{"formula": "NSc₂", "sg": "P-3m1", "xc": "r2SCAN+rVV10", "density of states within about 0.2 eV of the Fermi level [states/eV per atom]": 0.884, "mean Fermi velocity [10⁵ m/s]": 2.501}
{"formula": "CaO₆TeZn₂", "sg": "R3", "xc": "HSE06 hybrid DFT", "calculated band gap [eV]": 3.88}